- Mg₆Pd₅Cu in Immm, orthorhombic: DFT (r2SCAN) mean Mg Bader volume 5.6 Å3, mean Pd Bader volume 26.5 Å3, mean Cu Bader volume 21.7 Å3
- Ba2RhBiN in P4/mmm: r2SCAN+rVV10 mean Ba Bader volume 27.0 Å3, mean Rh Bader volume 26.3 Å3, mean Bi Bader volume 43.4 Å3, mean N Bader volume 14.3 Å3
- TlNiInCl₆ in P312, trigonal: r2SCAN+U+rVV10 mean Tl Bader volume 33.1 Å3, mean Ni Bader volume 10.2 Å3, mean In Bader volume 13.6 Å3, mean Cl Bader volume 30.2 Å3
- CsPaN₂ in R3̄m, rhombohedral: DFT (r2SCAN) mean Cs Bader volume 30.4 Å3, mean Pa Bader volume 17.7 Å3, mean N Bader volume 16.2 Å3
- La₂Ni₄CuGe₃ in P4̄m2, tetragonal: DFT (r2SCAN) mean La Bader volume 20.4 Å3, mean Ni Bader volume 14.7 Å3, mean Cu Bader volume 14.3 Å3, mean Ge Bader volume 18.1 Å3
- Ca₂Pt₃ in Cmce, orthorhombic: DFT (r2SCAN) mean Ca Bader volume 13.5 Å3, mean Pt Bader volume 26.1 Å3
- Li3YbSb2 in P-3m1: DFT (r2SCAN) mean Li Bader volume 3.8 Å3, mean Yb Bader volume 17.8 Å3, mean Sb Bader volume 49.5 Å3
- Ba₆N₃Br₂Cl in P3̄m1, trigonal: r2SCAN+rVV10 mean Ba Bader volume 27.6 Å3, mean N Bader volume 21.6 Å3, mean Br Bader volume 38.0 Å3, mean Cl Bader volume 33.2 Å3
- molybdenum tribromide in P6₃/mcm, hexagonal: r2SCAN+U+rVV10 mean Mo Bader volume 15.0 Å3, mean Br Bader volume 34.7 Å3
- SnVTe₄ in C2/m, monoclinic: r2SCAN+rVV10 mean Sn Bader volume 20.8 Å3, mean V Bader volume 11.8 Å3, mean Te Bader volume 35.8 Å3
- Sr₂CoF₆ in P2₁/c, monoclinic: r2SCAN+U mean Sr Bader volume 16.3 Å3, mean Co Bader volume 8.7 Å3, mean F Bader volume 15.1 Å3
- Pu₂Ti₂O₅Se₂ in I4/mmm, tetragonal: DFT (r2SCAN) mean Pu Bader volume 17.5 Å3, mean Ti Bader volume 7.7 Å3, mean O Bader volume 14.5 Å3, mean Se Bader volume 25.5 Å3
- La₃Pt₇Ag₂ in R3̄m, rhombohedral: DFT (r2SCAN) mean La Bader volume 20.3 Å3, mean Pt Bader volume 20.3 Å3, mean Ag Bader volume 17.1 Å3
- Fe₈As in I4/mmm, tetragonal: DFT (r2SCAN) mean Fe Bader volume 11.7 Å3, mean As Bader volume 16.0 Å3
- Ti₃NbCo in C2/m, monoclinic: DFT (r2SCAN) mean Ti Bader volume 12.5 Å3, mean Nb Bader volume 22.9 Å3, mean Co Bader volume 18.5 Å3
- KEuGeS₄ in P2₁, monoclinic: r2SCAN+rVV10 mean K Bader volume 21.6 Å3, mean Eu Bader volume 18.0 Å3, mean Ge Bader volume 12.2 Å3, mean S Bader volume 31.8 Å3
- C₇H₆N₄NiS₂ in P2₁/c, monoclinic: r2SCAN+rVV10 mean Ni Bader volume 9.5 Å3, mean C Bader volume 10.0 Å3, mean N Bader volume 14.8 Å3, mean H Bader volume 6.1 Å3, mean S Bader volume 27.6 Å3
- KHC₃O₂ in P2₁/c, monoclinic: DFT (r2SCAN) mean K Bader volume 20.0 Å3, mean H Bader volume 6.8 Å3, mean C Bader volume 8.8 Å3, mean O Bader volume 17.7 Å3
- K3Na2TlF6 in C2/m: DFT (r2SCAN) mean K Bader volume 18.7 Å3, mean Na Bader volume 9.0 Å3, mean Tl Bader volume 26.5 Å3, mean F Bader volume 17.5 Å3
- ZnNi9O10 in P-1: r2SCAN+U mean Zn Bader volume 8.1 Å3, mean Ni Bader volume 8.4 Å3, mean O Bader volume 10.1 Å3
- AgCuBr₆ in P1̄, triclinic: r2SCAN+rVV10 mean Ag Bader volume 19.1 Å3, mean Cu Bader volume 12.1 Å3, mean Br Bader volume 34.4 Å3
- InHf₂(PO₄)₃ in R3̄c, rhombohedral: DFT (r2SCAN) mean In Bader volume 30.1 Å3, mean Hf Bader volume 9.9 Å3, mean P Bader volume 2.7 Å3, mean O Bader volume 16.7 Å3
- Rb3CePu2Te6 in C2/m: r2SCAN+rVV10 mean Rb Bader volume 30.0 Å3, mean Ce Bader volume 23.1 Å3, mean Pu Bader volume 23.8 Å3, mean Te Bader volume 51.1 Å3
- CsFeBP₂O₈(OH) in P2₁/c, monoclinic: r2SCAN+U mean Cs Bader volume 35.3 Å3, mean Fe Bader volume 7.5 Å3, mean H Bader volume 3.2 Å3, mean B Bader volume 1.1 Å3, mean P Bader volume 2.8 Å3, mean O Bader volume 15.5 Å3
- ZnGa₃ON₃ in P1, triclinic: DFT (r2SCAN) mean Zn Bader volume 10.6 Å3, mean Ga Bader volume 9.3 Å3, mean O Bader volume 12.9 Å3, mean N Bader volume 13.7 Å3
- TiTa₂NbB₄ in Pmm2, orthorhombic: DFT (r2SCAN) mean Ti Bader volume 9.1 Å3, mean Ta Bader volume 13.6 Å3, mean Nb Bader volume 12.7 Å3, mean B Bader volume 9.9 Å3
- HoBi2O4Cl in P4/mmm: DFT (r2SCAN) mean Ho Bader volume 12.6 Å3, mean Bi Bader volume 19.8 Å3, mean O Bader volume 13.0 Å3, mean Cl Bader volume 28.3 Å3
- PtZnAl₄ in I4₁/amd, tetragonal: DFT (r2SCAN) mean Pt Bader volume 39.2 Å3, mean Zn Bader volume 28.4 Å3, mean Al Bader volume 8.9 Å3
- BaHgNpBr6 in P312: r2SCAN+rVV10 mean Ba Bader volume 29.4 Å3, mean Hg Bader volume 42.6 Å3, mean Np Bader volume 19.7 Å3, mean Br Bader volume 42.2 Å3
- Au₆Zn₁₂Ga in R3̄, rhombohedral: DFT (r2SCAN) mean Au Bader volume 21.1 Å3, mean Zn Bader volume 13.7 Å3, mean Ga Bader volume 13.3 Å3
- Sc₃NiIr₂ in P3̄m1, trigonal: DFT (r2SCAN) mean Sc Bader volume 9.9 Å3, mean Ni Bader volume 17.4 Å3, mean Ir Bader volume 25.5 Å3
- Sc4CON2 in I4/mmm: DFT (r2SCAN) mean Sc Bader volume 8.9 Å3, mean C Bader volume 15.8 Å3, mean O Bader volume 12.7 Å3, mean N Bader volume 14.5 Å3